| Formula | Space group | System | Theory | Remark | Principal ¹³C hyperfine coupling constant of smallest magnitude [MHz] | Intermediate-magnitude principal value of the ¹³C hyperfine tensor [MHz] | Largest-magnitude principal component of the carbon-13 HFC tensor [MHz] | Core-polarization correction to the ¹³C Fermi-contact hyperfine coupling [MHz] |
|---|---|---|---|---|---|---|---|---|
| cubic carbon | Fd-3m, no. 227 | (Be_C + V_C) complex, charge -1, spin 1/2, about Cs symmetry, nucleus: C with 3 C at 1.50 to 1.53 Å and 1 Be at 1.81 Å, 2.97 Å from the atom with the most spin, mean of 2 alike | hybrid DFT (HSE06) | - | -15.8 | -16.2 | -35.6 | 7.14 |
| 3C-silicon carbide | F-43m, no. 216 | (P_Si + H_i) complex, 3C polytype, charge +1, spin 1/2, about C3v symmetry, nucleus: C with 1 H at 1.09 Å and 3 Si at 1.86 Å, 2.82 Å from the atom with the most spin | hybrid DFT (HSE06) | this charge is never the stable one | 32.8 | 32.8 | 51.5 | -6.15 |